Simulation summary

| Compound | Case | Method | Remark | Magnetic moment at the Mn solute site [μ_B] |
|---|---|---|---|---|
| [1$\bar{1}$0]-axis Σ11 (332) symmetric tilt CSL boundary with manganese solute atoms in body-centred cubic molybdenum | substituting for Mo, 1.07 solute atoms per nm² | DFT-LDA | the functionals differ on the solute's moment | 0.00 |